rev-vdW-DF2 gives Cd1 Pb3 Sn2 Te6 [Amm2] a density of states within about 0.4 eV of the Fermi level of 0.178 states/eV per atom.

hybrid DFT (HSE06) gives K2AcLaSe4 [P2/m] a calculated band gap of 3.18 eV.